Calculations on K₂LiAlP₂ [P4̄m2] with r2SCANh yield a theoretical band gap of 1.89 eV.
Calculations on AgInGeS4 [I-4] with r2SCANh yield an atomic volume of 23.5 A^3/atom.
Calculations on TlCl₂ [I4₁/a] with DFT-HSE06 yield a theoretical band gap of 3.15 eV.
Calculations on Co₃F₁₀ [P1̄] with r2SCAN+U yield a magnetic moment of 0.08 Bohr magnetons per atom.